1. La5Rh2Ge (Fmmm): r²SCAN density of states within about 0.4 eV of the Fermi level 0.850 states/eV per atom
2. Ti₄Sn₂CP (P3̄m1, #164), Si(C) defect, 1 of 4 replaced: GGA-PBEsol density of states within about 0.4 eV of the Fermi level 0.633 states/eV per atom
3. Zr₂Pd₄ZnAl (P3̄m1, #164), neutral V(Zn) defect, 72 atoms/cell: mTASK density of states within about 0.4 eV of the Fermi level 0.484 states/eV per atom
4. SrIrGe3 (I4mm), neutral Ir vacancy, 25-atom cell: r²SCAN density of states within about 0.4 eV of the Fermi level 0.355 states/eV per atom